Simulation summary

Calculations on Sr2Pt4ZnSn3 (P-4m2) with r²SCAN yield an unscreened free-electron (Drude) plasma energy of 4.46 eV, a lowest principal unscreened plasma frequency of 3.45 eV, a first (lowest) plasmon energy of 12.10 eV, a localised surface plasmon Q factor (−ε1/ε2) for 633 nm light of 0.41, a solar absorptance of an opaque sample of 36 % and a VLT (10 nm film) of 34 %. With r²SCAN, we obtain for YCu2Sn2 (C2/m, #12) an unscreened free-electron (Drude) plasma energy of 4.93 eV, a lowest principal unscreened plasma frequency of 4.00 eV, a first (lowest) plasmon energy of 13.61 eV, a solar absorptance of an opaque sample of 43 %, a VLT (10 nm film) of 21 % and a width of the hyperbolic region of 0.00 eV.